DFT results

Formula & Symmetry & Functional & Remark & Effective mass of electrons [m0] \\
\hline
AlScYN3 & P3m1 & rev-vdW-DF2 & - & 0.29 \\
Bi3ScSe4Te2 & Cm & LDA & - & 0.28 \\
TiHf2Se6 & C2/m & LAK & doubtful & 0.65 \\
Sr2AsBr & R-3m & LDA & - & 0.21 \\
IrPbNaH6 & P3m1 & MN15-L & - & 0.72 \\
TaGaO4 & Cmmm & LDA & - & 0.62 \\
InNaP2Se3S3 & P1 & r2SCAN+D3(BJ) & - & 0.39 \\
RhNbGe & F-43m & WC & - & 0.20 \\
Cd5Mg3Se4Te4 & R3m & r²SCAN & - & 0.16 \\
ordered AgGa0.5Al0.5S2 & I-4 & PBEsol+D3 & - & 0.19 \\
AuYSrSe3 & Cmcm & r2SCAN+SOC & - & 0.23 \\
HfRb2Br6 & I4/m & LDA & doubtful & 0.98 \\